First-principles data

When rutile SnO$_{2}$ is calculated with GGA-PBEsol (remark: without LO-TO splitting), the highest zone-center phonon frequency is 733 cm-1. Experiment gives it a highest zone-centre phonon of 782 cm⁻¹ (rutile, single crystal, B2g).